DFT results

## Al0.875Ga0.125Sb/InAs0.75Sb0.25 on Al0.875Ga0.125Sb(001)
HSE06 + spin-orbit coupling results
CBM of InAs<sub>0.75</sub>Sb<sub>0.25</sub> relative to Al<sub>0.875</sub>Ga<sub>0.125</sub>Sb: -1.377 eV
VBM of Al<sub>0.875</sub>Ga<sub>0.125</sub>Sb relative to InAs<sub>0.75</sub>Sb<sub>0.25</sub>: -0.037 eV
theoretical band gap of Al<sub>0.875</sub>Ga<sub>0.125</sub>Sb: 1.470 eV
theoretical band gap of InAs<sub>0.75</sub>Sb<sub>0.25</sub>: 0.056 eV

## In<sub>0.5</sub>Al<sub>0.5</sub>As<sub>0.5</sub>P<sub>0.5</sub>/In<sub>0.75</sub>Ga<sub>0.25</sub>P heterojunction on a (001) InP substrate
HSE06 + spin-orbit coupling results
CBM of In<sub>0.75</sub>Ga<sub>0.25</sub>P relative to In<sub>0.5</sub>Al<sub>0.5</sub>As<sub>0.5</sub>P<sub>0.5</sub>: -0.398 eV
VBM of In<sub>0.5</sub>Al<sub>0.5</sub>As<sub>0.5</sub>P<sub>0.5</sub> relative to In<sub>0.75</sub>Ga<sub>0.25</sub>P: -0.040 eV
theoretical band gap of In<sub>0.5</sub>Al<sub>0.5</sub>As<sub>0.5</sub>P<sub>0.5</sub>: 1.775 eV
theoretical band gap of In<sub>0.75</sub>Ga<sub>0.25</sub>P: 1.337 eV

## Hg0.625Mg0.375Se/ZnTe on Hg0.625Mg0.375Se(110)
HSE06 + spin-orbit coupling results
CBM of ZnTe relative to Hg<sub>0.625</sub>Mg<sub>0.375</sub>Se: 1.678 eV
VBM of Hg<sub>0.625</sub>Mg<sub>0.375</sub>Se relative to ZnTe: -0.627 eV
theoretical band gap of Hg<sub>0.625</sub>Mg<sub>0.375</sub>Se: 0.946 eV
theoretical band gap of ZnTe: 1.997 eV

## AlAs0.5P0.5/GaAs on GaAs(110)
HSE06 + spin-orbit coupling results
CBM of GaAs relative to AlAs<sub>0.5</sub>P<sub>0.5</sub>: 0.063 eV
VBM of AlAs<sub>0.5</sub>P<sub>0.5</sub> relative to GaAs: -0.758 eV
theoretical band gap of AlAs<sub>0.5</sub>P<sub>0.5</sub>: 1.999 eV
theoretical band gap of GaAs: 1.304 eV

## LaGaO3/Y0.5Bi0.5ScO3 on Y0.5Bi0.5ScO3(001)
a dielectric-dependent hybrid + spin-orbit coupling results
remark: this method failed a lab check: barrier for electrons
CBM of Y<sub>0.5</sub>Bi<sub>0.5</sub>ScO<sub>3</sub> relative to LaGaO<sub>3</sub>: -0.383 eV

## Ca0.5Pb0.5ZrO3/Ba0.5Sr0.5Zr0.75Hf0.25O3 on Ba0.5Sr0.5Zr0.75Hf0.25O3(001)
a dielectric-dependent hybrid + spin-orbit coupling results
remark: this method failed a lab check: barrier for electrons
CBM of Ba<sub>0.5</sub>Sr<sub>0.5</sub>Zr<sub>0.75</sub>Hf<sub>0.25</sub>O<sub>3</sub> relative to Ca<sub>0.5</sub>Pb<sub>0.5</sub>ZrO<sub>3</sub>: -0.041 eV

## InAs/In0.5Ga0.5Sb on In0.125Al0.875Sb(001)
HSE06 + spin-orbit coupling results
CBM of In<sub>0.5</sub>Ga<sub>0.5</sub>Sb relative to InAs: 0.734 eV
VBM of InAs relative to In<sub>0.5</sub>Ga<sub>0.5</sub>Sb: -0.544 eV
theoretical band gap of InAs: 0.100 eV
theoretical band gap of In<sub>0.5</sub>Ga<sub>0.5</sub>Sb: 0.291 eV

## AlAs/InP heterojunction on a (110) AlP<sub>0.625</sub>Sb<sub>0.375</sub> substrate
HSE06 + spin-orbit coupling results
CBM of InP relative to AlAs: -0.296 eV
VBM of AlAs relative to InP: -0.238 eV
theoretical band gap of AlAs: 1.950 eV
theoretical band gap of InP: 1.416 eV